DFT results

[optB86b-vdW] TaNb3O10 (Cm) (remark: doubtful: it includes the strain energy of another functional's geometry): alloy formation enthalpy from the Cmmm parent compounds Ta2O5 and Nb2O5 = -0.320 meV/atom